Simulation summary

formula	symmetry	method	remark	result
Sn4PdPt	P4/mmm	PET-OMAD-S (machine-learned potential)	-	modulus of rigidity (Hill average) 12.88 GPa; Young's modulus E in the Hill approximation 36.92 GPa; elastic constant C11 109.5 GPa; elastic constant C12 90.79 GPa; elastic constant C13 76.68 GPa; elastic constant C33 117.9 GPa
NaK2OI	P4/mmm	SevenNet-l3i5 (machine-learned potential)	-	modulus of rigidity (Hill average) 12.89 GPa; Young's modulus E in the Hill approximation 30.57 GPa; elastic constant C11 33.24 GPa; elastic constant C12 4.31 GPa; elastic constant C13 8.65 GPa; elastic constant C33 37.22 GPa
Hf2PbSrO6	Imm2	SevenNet-0+D3(BJ) (machine-learned potential)	-	modulus of rigidity (Hill average) 78.55 GPa; Young's modulus E in the Hill approximation 203.8 GPa; Poisson's ratio (Hill) 0.297; longitudinal sound speed in the polycrystalline material 5.497 km s⁻¹; polycrystalline transverse sound velocity 2.954 km s⁻¹; ΘD (elastic) 409.4 K
AgMn3Ca2Ge4	C222	SevenNet-l3i5 (machine-learned potential)	-	modulus of rigidity (Hill average) 28.47 GPa; Young's modulus E in the Hill approximation 73.71 GPa; highest Γ-point phonon frequency of the simulation cell 257.5 cm-1; mixing enthalpy with respect to I4/mmm CaAg2Ge2 and I4/mmm CaMn2Ge2 12.06 meV/atom; Poisson's ratio (Hill) 0.295; longitudinal sound speed in the polycrystalline material 4.136 km s⁻¹
W3Nb	Cmcm	PET-OMAD-S (machine-learned potential)	-	modulus of rigidity (Hill average) 97.42 GPa; Young's modulus E in the Hill approximation 259.5 GPa; Poisson's ratio (Hill) 0.332; longitudinal sound speed in the polycrystalline material 4.825 km s⁻¹; polycrystalline transverse sound velocity 2.421 km s⁻¹; ΘD (elastic) 320.2 K
Bi2Ca4BaO2	Pmm2	PBEsol	-	modulus of rigidity (Hill average) 20.96 GPa; Young's modulus E in the Hill approximation 55.11 GPa; highest Γ-point phonon frequency of the simulation cell 422.2 cm-1; Poisson's ratio (Hill) 0.315; longitudinal sound speed in the polycrystalline material 3.799 km s⁻¹; polycrystalline transverse sound velocity 1.975 km s⁻¹
Sr5Te4Se	C2/m	SevenNet-0 (machine-learned potential)	-	modulus of rigidity (Hill average) 16.42 GPa; Young's modulus E in the Hill approximation 41.84 GPa; highest Γ-point phonon frequency of the simulation cell 123.0 cm-1; Poisson's ratio (Hill) 0.274; longitudinal sound speed in the polycrystalline material 3.368 km s⁻¹; polycrystalline transverse sound velocity 1.879 km s⁻¹
ordered AlP0.2As0.4Sb0.4	Imm2	PET-OMat-S (machine-learned potential)	-	modulus of rigidity (Hill average) 35.71 GPa; Young's modulus E in the Hill approximation 89.69 GPa; Poisson's ratio (Hill) 0.256; empirically estimated Vickers hardness 5.392 GPa; longitudinal sound speed in the polycrystalline material 5.456 km s⁻¹; polycrystalline transverse sound velocity 3.125 km s⁻¹
AuCdI3	C2/m	rVV10	-	modulus of rigidity (Hill average) 6.08 GPa; Young's modulus E in the Hill approximation 16.76 GPa; Poisson's ratio (Hill) 0.378
GaAl2N2P	P21	r2SCAN	-	modulus of rigidity (Hill average) 88.05 GPa; Young's modulus E in the Hill approximation 221.8 GPa; Poisson's ratio (Hill) 0.260; empirically estimated Vickers hardness 13.29 GPa; longitudinal sound speed in the polycrystalline material 8.455 km s⁻¹
In2Te5(I)	Cc	rVV10	-	modulus of rigidity (Hill average) 9.28 GPa; Young's modulus E in the Hill approximation 24.24 GPa; Poisson's ratio (Hill) 0.307
Cd2Pb3S2Se3	R3m	LDA	-	modulus of rigidity (Hill average) 29.02 GPa; Young's modulus E in the Hill approximation 76.29 GPa; elastic constant C11 106.4 GPa; elastic constant C12 49.21 GPa; elastic constant C13 52.99 GPa
Cs6OTe2	P-3m1	PBEsol	-	modulus of rigidity (Hill average) 7.60 GPa; Young's modulus E in the Hill approximation 19.39 GPa; elastic constant C11 28.06 GPa; elastic constant C12 8.28 GPa; elastic constant C13 8.51 GPa
Mg2Y3Zn	P-3m1	PET-OMAD-S (machine-learned potential)	-	modulus of rigidity (Hill average) 23.67 GPa; Young's modulus E in the Hill approximation 60.62 GPa; elastic constant C11 89.72 GPa; elastic constant C12 30.34 GPa; elastic constant C13 18.13 GPa; elastic constant C33 101.3 GPa
Li6OTe2	P-3m1	SevenNet-l3i5 (machine-learned potential)	-	modulus of rigidity (Hill average) 14.79 GPa; Young's modulus E in the Hill approximation 38.70 GPa; elastic constant C11 62.86 GPa; elastic constant C12 25.18 GPa; elastic constant C13 22.36 GPa; elastic constant C33 42.83 GPa
Cd3PbSe2Te2	Amm2	PET-MAD-S 1.6 (machine-learned potential)	-	modulus of rigidity (Hill average) 12.95 GPa; Young's modulus E in the Hill approximation 34.53 GPa; Poisson's ratio (Hill) 0.334; longitudinal sound speed in the polycrystalline material 2.920 km s⁻¹; polycrystalline transverse sound velocity 1.459 km s⁻¹; ΘD (elastic) 152.4 K
In3Ir2Sc3	P-62m	SevenNet-l3i5 (machine-learned potential)	-	modulus of rigidity (Hill average) 25.83 GPa; Young's modulus E in the Hill approximation 71.00 GPa; elastic constant C11 139.8 GPa; elastic constant C12 83.35 GPa; elastic constant C13 77.84 GPa; elastic constant C33 103.6 GPa
GeNi3Si2	P4mm	MACE-MPA-0 (machine-learned potential)	-	modulus of rigidity (Hill average) 22.64 GPa; Young's modulus E in the Hill approximation 64.27 GPa; elastic constant C11 185.6 GPa; elastic constant C12 69.69 GPa; elastic constant C13 119.6 GPa; elastic constant C33 255.5 GPa
MoGeSi	C2/c	PET-OMat-S (machine-learned potential)	-	modulus of rigidity (Hill average) 86.85 GPa; Young's modulus E in the Hill approximation 222.3 GPa; Poisson's ratio (Hill) 0.280; longitudinal sound speed in the polycrystalline material 6.160 km s⁻¹; polycrystalline transverse sound velocity 3.407 km s⁻¹; ΘD (elastic) 462.9 K
HfTa3Ga2N2	P3m1	SevenNet-0 (machine-learned potential)	doubtful: it relaxed to a cell whose proportions differ from the given one's by over 8%	modulus of rigidity (Hill average) 53.89 GPa; Young's modulus E in the Hill approximation 147.7 GPa; elastic constant C11 248.0 GPa; elastic constant C12 136.8 GPa; elastic constant C13 171.0 GPa; elastic constant C33 270.0 GPa
HgAs2	Pna21	HSE06	-	modulus of rigidity (Hill average) 24.21 GPa; Young's modulus E in the Hill approximation 62.10 GPa; highest Γ-point phonon frequency of the simulation cell 268.6 cm-1; Poisson's ratio (Hill) 0.283; longitudinal sound speed in the polycrystalline material 3.364 km s⁻¹; polycrystalline transverse sound velocity 1.851 km s⁻¹
ordered LiIn0.5Al0.5SSe	P1	MACE-MPA-0 (machine-learned potential)	-	modulus of rigidity (Hill average) 18.49 GPa; Young's modulus E in the Hill approximation 47.33 GPa; Poisson's ratio (Hill) 0.280; longitudinal sound speed in the polycrystalline material 4.253 km s⁻¹; polycrystalline transverse sound velocity 2.350 km s⁻¹; ΘD (elastic) 272.5 K
Ag2GeTe2Se	Cmc21	MACE-MPA-0 (machine-learned potential)	-	modulus of rigidity (Hill average) 9.90 GPa; Young's modulus E in the Hill approximation 27.17 GPa; Poisson's ratio (Hill) 0.372; longitudinal sound speed in the polycrystalline material 2.933 km s⁻¹; polycrystalline transverse sound velocity 1.323 km s⁻¹; ΘD (elastic) 142.2 K
Be2RuH6	Fm-3m	PET-OMAD-S (machine-learned potential)	-	modulus of rigidity (Hill average) 45.33 GPa; Young's modulus E in the Hill approximation 119.6 GPa; elastic constant C11 164.6 GPa; elastic constant C12 83.57 GPa; elastic constant C44 48.84 GPa; Poisson's ratio (Hill) 0.320